Task: estimate the PBE0-D3(BJ)/SMD//B3LYP-D4 result for the aqueous oxidation of the Ge-Si bond of Ge(SiH3)3-SiH3 (a cluster model of SiGe) by ClO⁻ (3 further explicit waters, etchant at 1 mol/L, multistep oxidation) (remark: this method missed its lab check; only the oxidant's O transfer was searched, and its Cl transfer may be much faster; ωB97M-V's barriers for Ge and SiGe are far above those from measured etch rates).
Answer: ΔG‡ at 25 °C (maximum rise in G from the reactants or any prior minimum) 50.6 kJ mol⁻¹ and common logarithm of the transition-state theory (TST) rate per bond per second in 1 molar etchant at 25 °C 3.9

Task: estimate the r²SCAN result for an O atom (bonded to 2 In and 1 Ga; 3.29 Å from the defect) at an O vacancy holding one H (charge -1; as H on metal; the missing O was bonded to 3 In; nearest metals In at 1.9 Å, In at 2.0 Å, In at 2.4 Å, In at 3.0 Å and Ga at 3.5 Å) in non-crystalline In–Ga–Zn oxide with [In]:[Ga]:[Zn] = 3:2:1 (remark: such values missed their lab check; a learned potential made the glass; metals trap two of the electrons, and in HSE06 such forms are almost never as stable as charge +1).
Answer: ¹⁷O C_Q -4.43 MHz and asymmetry ηQ of the quadrupole coupling tensor 0.84

Q: What does LDA give for the antipolar Pbca phase of Hf₀.₅Zr₀.₅O₂ with Sc substituted on 12.5% of the cation sites and 3.12% of the O sites vacant for charge compensation (0% biaxial strain relative to the polar phase's (111) plane, lowest-energy orientation for this phase, one Hf₁₄Zr₁₄Sc₄O₆₂ SQS cell) (remark: not checked against measurements)?
A: The smallest pseudocubic lattice constant is 4.969 Å, the median of the three pseudocubic lattice parameters is 5.041 Å and the pseudocubic long-axis length is 5.159 Å.

Task: estimate the rev-vdW-DF2 result for HI adsorbed on Mo(110) precovered with 4.5 N(CH3)2 per nm² (1.12 nm² cell) (remark: the layer rearranges into a higher form than its reference, and a lower one may exist).
Answer: q_Bader(ads) -0.22 e, adsorption-induced work function shift Δφ 0.16 eV and harmonic ν_max of the adsorbate 1299 cm-1

Q: What does PW6B95-D3(BJ)//ωB97X-D3(BJ) give for the gas-phase formation of Ta(OH)₄Br and HBr from Ta(OH)₃Br₂ and H₂O by protonolysis (remark: the same calculation in ωB97M-V missed its lab check on transition metals' reaction enthalpies)?
A: The ΔH_rxn at 298 K is 10.0 kJ mol⁻¹.

Q: What does ωB97M-V//ωB97X-D3(BJ) give for the gas-phase formation of Ti(NH₂)₄ and HCl from Ti(NH₂)₃Cl and NH₃ by protonolysis (remark: this method missed its lab check on transition metals' reaction enthalpies)?
A: The ΔH_rxn at 298 K is 98.9 kJ mol⁻¹, the ΔG of reaction at 100 °C and 1 bar is 97.5 kJ mol⁻¹, the ΔG of reaction at 200 °C and 1 bar is 96.8 kJ mol⁻¹, the ΔG of reaction at 300 °C and 1 bar is 95.8 kJ mol⁻¹ and the ΔG of reaction at 400 °C and 1 bar is 94.6 kJ mol⁻¹.

Task: estimate the r²SCAN+rVV10 result for a single Zr adatom at a close-packed step of Pt(100) (remark: this method missed its lab check on barriers; the adatom is metastable, as it's lower once it enters or rearranges the surface; the program warned about an electronic state).
Answer: terrace hopping barrier, upper terrace 1.429 eV, activation energy for hopping down over the step edge, starting at the upper edge 1.754 eV, Ehrlich–Schwoebel barrier for hopping (step-descent saddle energy minus terrace saddle energy) 0.707 eV, step-down diffusion barrier via atomic exchange, relative to the upper-edge site 0.469 eV and ES barrier for descent by exchange, E_saddle(step) − E_saddle(terrace) -0.578 eV

Task: estimate the DD-RSH-CAM result for Ru on the Dy site in cubic dysprosium oxide (substitutional site 8a, coordination number 6 with O ligands, mean bond length at the site 2.28 Å) (remark: less sure for a partly filled d or f shell; the host's gap may be too wide).
Answer: charge-state transition level (+2/+1) referenced to the VBM 2.63 eV, charge-state transition level (+2/+1) under the CBM 4.10 eV, charge-state transition level (+1/0) referenced to the VBM 3.73 eV, charge-state transition level (+1/0) under the CBM 2.99 eV, charge-state transition level (0/-1) referenced to the VBM 4.86 eV and charge-state transition level (0/-1) under the CBM 1.87 eV

Task: estimate the rev-vdW-DF2 result for the band of the C-C stretch of CH3 bonded to C (mixed with the N-C stretch of CH2 bonded to C and N; the 3rd highest in wavenumber of 3 such; one mode per cell) at the reacting site after the step Hf(NEtMe)4 → Hf(NEtMe)3* + NEtMe* on bare (0001) surface of β-Si₃N₄ (slab model with a cell area of 1.5 nm²) (remark: not checked against measurements; the product may have lower forms).
Answer: infrared intensity per cell for polarization perpendicular to the surface 9.2 km/mol

Q: What does rev-vdW-DF2 give for an ordered monolayer of the sulfonic acid C10H5F17O3S (R-SO3H → RSO3* + H*, R = 1H,1H,2H,2H-perfluorodecyl, H* on a surface anion) on bare rutile SnO₂(110) (1.86 molecules/nm², 2 per cell) (remark: this kind of calculation missed its lab check; sensitive to the slab's thickness)?
A: The film thickness from the topmost atom of the uncoated substrate to the topmost atom of the monolayer, ignoring hydrogen is 8.6 Å.

Task: estimate the GGA-PBEsol result for the band of the antisymmetric deformation of CH3 bonded to N (mixed with the umbrella of CH3 bonded to N; the higher in wavenumber of 2 such; 16 modes per cell) at the reacting site after the step Hf(NMe2)4 → Hf(NMe2)3* + NMe2* on uncovered (111) face of iridium (slab model with a cell area of 1.0 nm²) (remark: such values missed their lab check in r2SCAN+rVV10; the product may have lower forms).
Answer: intensity-weighted harmonic frequency ΣI_iω_i/ΣI_i 1405 cm-1

Q: What does r²SCAN molecular dynamics give for one impact of a neutral 25 eV Ar atom on Cl-covered Si₀.₅Ge₀.₅(100)(2×1) (two Cl per dimer, one on each atom) (normal incidence, aimed 0.1 Å from the highest Si atom, on a line passing 0.64 Å from an Cl 1.9 Å above the top and 0.10 Å from an Si at the top, slab at 0 K, depths below the host's highest atom, negative above it) (remark: one trajectory, not a mean)?
A: The projectile depth at 43.1 fs is -2.63 Å, the projectile depth at 60.6 fs is -2.36 Å, the projectile depth at 129.9 fs is -2.26 Å, the projectile depth at 255.3 fs is -3.19 Å, the projectile depth at 381.3 fs is -4.48 Å and the projectile depth at 465.3 fs is -5.44 Å.

Q: What does RPBE//rev-vdW-DF2 give for the reaction Ni(iPr-dad)2* → Ni(iPr-dad)* + iPr-dad* on Ni(111) (iPr-dad: 1,4-diisopropyl-1,4-diazabutadiene) (remark: the barrier may be far too high, as the path may not begin at the reactant's lowest pose; DFT didn't follow the whole path)?
A: The apparent activation energy relative to the gas-phase reactant is 2.36 eV.

Task: estimate the HSE06 result for Coᵢ diffusion in disilicon dinitride oxide (Cmc2₁) (path: the lowest for long-range travel along one line, charge +1) (remark: a rival form or path lies close; not checked against measurements).
Answer: ΔVm (> 0 if the migration barrier rises under compression) 5.4 Å3

Q: What does GGA-PBEsol give for polar Pca2₁ HfO₂ with cation-site Sc and anion-site H fractions of 6.25% and 3.12% respectively (stress-free, one Hf₃₀Sc₂O₆₂H₂ SQS, monodomain, 1 = long axis, 3 = polarization direction with fluorite as the nonpolar reference) (remark: not checked against measurements)?
A: The stiffness matrix element C11 is 382 GPa, the stiffness matrix element C22 is 386 GPa, the stiffness matrix element C33 is 384 GPa, the stiffness matrix element C23 is 128 GPa, the stiffness matrix element C13 is 116 GPa and the stiffness matrix element C12 is 148 GPa.

Q: What does r²SCAN give for Nd-doped polar orthorhombic ZrO₂ (Pca2₁) with Nd on 6.25% of cation sites and charge-compensating vacancies on 1.56% of O sites ((111) film with εxx = εyy = -2% in the film plane, one quasirandom Zr₃₀Nd₂O₆₃ supercell, monodomain, index 1 for the long axis, index 3 for the polarization direction relative to fluorite) (remark: not checked against measurements)?
A: The e31 is -0.97 C m⁻², the e32 is -1.91 C m⁻², the e15 is 0.05 C m⁻² and the e24 is 0.76 C m⁻².

Task: estimate the PBE0-D3(BJ) on r²SCAN+rVV10 geometries result for the reaction Al-O + H2O → Al-OH + H-O of one molecule with one Al-O bond in amorphous LaAlO3 (at one 1.71 Å bond picked for a low transition state, with the attacked Al bonded to 4 O, and the leaving O to 1 Al and 2 La at angles of 128° and 130° to the bond) (remark: a learned potential made the glass; the attacked bond doesn't fully break).
Answer: calculated HOMO–LUMO gap of the transition-state cell at Γ 5.77 eV and calculated product-state energy gap of the cell at the Gamma point 5.89 eV

Task: estimate the HSE06+D3(BJ)//r²SCAN+rVV10 result for a single Cl adatom on 1L h-BN (remark: not checked against measurements).
Answer: E_ads (vs. isolated atom, negative = bound) -0.503 eV

Q: What does HISS give for an As vacancy near the interface of In₀.₅Al₀.₅As strained in-plane to the In₀.₅Ga₀.₅As(001) lattice (z = 9.5 Å into In₀.₅Ga₀.₅As, with z = 0 at interface 2, site surrounded by 2 Ga and 2 In nearest neighbours) (remark: one site in one model; not converged with the cell's size; the same calculation in HSE06 missed its lab check)?
A: The U_eff = E(q+1) + E(q−1) − 2E(q) at q = 0 is -0.04 eV and the U_eff = E(q+1) + E(q−1) − 2E(q) at q = -1 is 0.47 eV.

Q: What does RPBE//rev-vdW-DF2 give for the reaction Rh(acac)* + O* → Rh* + CH3C(O)2CHC(CH3)O* on Rh(100) (acac: acetylacetonate)?
A: The activation barrier with respect to the separately adsorbed reactants is 1.43 eV.

Q: What does r²SCAN give for an In atom (with a share of the trapped electrons; neighbours O at 2.15, 2.21, 2.28, 2.31 and 2.34 Å; nearest metal Zn at 2.74 Å; 1.95 Å from the defect) at an O vacancy (charge 0; the missing O was bonded to 3 In and 2 Zn; nearest metals Zn at 1.6 Å, In at 1.9 Å, In at 2.4 Å, Zn at 2.4 Å and In at 2.7 Å) in non-crystalline In-Zn oxide of metal composition In:Zn = 1:2 (remark: such values missed their lab check, which had only other elements; a learned potential made the glass; includes a lasting rearrangement of the glass)?
A: The ¹¹⁵In C_Q is -154 MHz and the asymmetry ηQ of the quadrupole coupling tensor is 0.26.

Task: estimate the HSE06 result for an O monovacancy close to the am-Al₂O₃/beta-Ga₂O₃(2̄01) heterointerface (3.1 Å into the amorphous Al2O3 from interface 1, at a site bonded to 3 Al, Fermi level at the VBM of β-Ga2O3, against O2 molecules) (remark: one site in one model; a lower structure may be missing; not checked against measurements).
Answer: defect formation energy in charge state +2 -2.77 eV

Task: estimate the HSE06 result for the (Ge_Y–N_O) defect complex in bixbyite yttrium oxide (charge +3, spin 1/2, on the Y site with 6 O at a mean 2.28 Å, about C1 symmetry, nucleus: O with 1 Ge at 1.93 Å and 3 Y at 2.35 to 2.40 Å, 2.93 Å from the atom with the most spin).
Answer: ¹⁷O HFC principal value Aii (lowest in magnitude) -1.57 MHz, ¹⁷O principal hyperfine coupling constant (middle by magnitude) -1.72 MHz, largest-magnitude principal value of the ¹⁷O hyperfine tensor -8.48 MHz and core-polarization contribution to the ¹⁷O isotropic hyperfine coupling constant 1.60 MHz

Q: What does PBEsol (partly with r²SCAN force constants) + T-matrix and Boltzmann transport give for interstitial Al in MgO (Fm-3m) (charge +1, no free-carrier scattering, 1e20 defects/cm³) (remark: the same calculation in r2SCAN missed its lab check on dopants that give free carriers; the defect's scattering is probably a little low)?
A: The average phonon-defect relaxation rate 1/τ at 2 THz, force-constant change only is 12 ns⁻¹, the average phonon-defect relaxation rate 1/τ at 3 THz, force-constant change only is 97 ns⁻¹, the average phonon-defect relaxation rate 1/τ at 4 THz, force-constant change only is 350 ns⁻¹, the average phonon-defect relaxation rate 1/τ at 6 THz, force-constant change only is 300 ns⁻¹, the average phonon-defect relaxation rate 1/τ at 8 THz, force-constant change only is 280 ns⁻¹ and the average phonon-defect relaxation rate 1/τ at 12 THz, force-constant change only is 330 ns⁻¹.

Task: estimate the DD-RSH-CAM result for a Tiᵢ center in ordered Hf₀.₅Zr₀.₅O₂ (Cmmm) (remark: a lower state may be missing; less sure for a partly filled d or f shell; the carriers may be the host's own; a charge may not be stable; this method missed its lab check).
Answer: charge-state transition level (-1/-2) under the CBM 0.54 eV

Q: What does r²SCAN on r²SCAN+rVV10 geometries give for a surface O atom (bonded to 2 Si; 4.0 Å below the adsorbate-free surface's top heavy atom) beside reacted Hf(OiPr)4 (split into C9H21HfO3 (on O) and C3H7O (on Si)) on amorphous SiO2 with 4.1 Si-CH3 per nm² (coverage 0.34 per nm²) (remark: one small patch, and a learned potential made the glass; other products may be lower)?
A: The Bader effective charge of oxygen in the ground state is -1.63 e and the O Bader charge (core-hole state, incl. hole charge) is -0.91 e.

Q: What does RPBE on r²SCAN geometries give for the recoil ejection of GeCl from the surface of Ge(111):Cl (1 Cl on each outermost Ge) (center-of-mass impulse on GeCl along the outward normal, with its Ge atom 2.16 Å below the highest atom and 3 Ge-Ge bonds to the substrate, cell area 1.25 nm², T = 0 K) (remark: the same calculation in r2SCAN missed its lab check on differences between elements' cohesive energies)?
A: The unrelaxed removal energy of neutral GeCl (all atoms fixed) is 3.50 eV.

Task: estimate the HSE06 ΔSCF on r²SCAN geometries result for the (Sc_Zr–Sc_Zr) defect complex in monoclinic zirconia (P2₁/c) (charge 0, atom: O with 1 O at 1.48 Å and 2 Sc at 2.10 to 2.26 Å, 2.1 Å from the defect) (remark: such values missed their lab check).
Answer: O 1s core-level shift relative to the same site in the perfect crystal 2.41 eV and O 1s core-level binding energy shift relative to the average over O sites in the perfect crystal 2.17 eV

Task: estimate the r²SCAN result for a free-standing (101) nanofilm (thickness 1.19 nm) of molybdenum disilicide (I4/mmm) (slab of 12 atomic layers cleaved to leave Si 0.99 Å above the underlying Mo plane on each face, upper face carrying an ordered array of 7.4 H adatoms per nm²) (remark: not checked against measurements).
Answer: energy of adsorption per hydrogen atom from 1/2 H₂, negative when bound, neglecting zero-point vibrations -0.59 eV

Q: What does r²SCAN ΔSCF on HSE06 geometries give for a Si atom (bonded to 4 O at 1.53 to 1.69 Å; 1.5 Å from the defect's centre; 4.0 Å into the amorphous SiO2 from the interface) at an O dangling bond (backed by one Si) (charge -1; 5.5 Å into the amorphous SiO2 from the interface) in a stack of SiO₂ on the (001) surface of Si₀.₅Ge₀.₅ constrained in plane to the silicon lattice (remark: atoms' shifts narrowly missed their lab check; one small model of the interface; the alloy is an ordered stand-in; the frozen core made Si's shifts 12% too large in test molecules; includes this model's interface dipole)?
A: The Si 2p XPS peak shift towards higher binding energy from the mean peak position inside defect-free Si₀.₅Ge₀.₅ is 1.18 eV.

Task: estimate the r²SCAN result for P on Ge's site next to Y on Ge's site in α-quartz GeO2 (P3121) (charge 0) (remark: such values missed their lab check).
Answer: defect-induced change in the 1s binding energy of one oxygen atom 3.0 Å from the center of the defect (initial-state model, relative to the perfect crystal) 0.79 eV, defect-induced change in the 1s binding energy of one oxygen atom 3.4 Å from the center of the defect (initial-state model, relative to the perfect crystal) -1.52 eV, defect-induced change in the 2p binding energy of one germanium atom 3.4 Å from the center of the defect (initial-state model, relative to the perfect crystal) 0.56 eV, defect-induced change in the 2p binding energy of one germanium atom 3.9 Å from the center of the defect (initial-state model, relative to the perfect crystal) 0.46 eV, defect-induced change in the 2p binding energy of one germanium atom 4.1 Å from the center of the defect (initial-state model, relative to the perfect crystal) -0.53 eV and defect-induced change in the 2p binding energy of one germanium atom 4.3 Å from the center of the defect (initial-state model, relative to the perfect crystal) -0.64 eV

Q: What does r²SCAN give for a free-standing (110) nanofilm (thickness 5.06 nm) of nickel monoaluminide (Pm3̄m) (number of atomic layers: 25, T: 300 K, transport axis: [11̄0]) (remark: not checked against measurements)?
A: The G_ball/W is 57.7 G₀/nm, the Sharvin conductance per unit area is 0.883 ×10¹⁵ S/m², the bulk-normalized ballistic conductance per area is 0.859 and the bulk-normalized conductivity (CRTA, same τ as bulk) is 0.772.